Calculated properties

DFT-PBE run on CsHgF3 (space group P4/mmm), neutral F-site vacancy (site 1 of 2), +2% biaxial strain in the (001) plane, 30-atom supercell finished: average nearest-neighbor outward relaxation at the defect site = 0.020 Å, maximum change in position of a host atom = 0.288 Å